DFT results

tetragonal NiTiTeO6 (space group P4_2nm), temperature: 300 by Boltzmann equation in r2SCAN+U => mean fractional phonon linewidth ⟨Γ/ω⟩ at T = 300 K from r²SCAN+U 1.2 %, relative contribution of phonon coherences to the lattice thermal conductivity at 300 K (BTE, r2SCAN+U) 2.47 %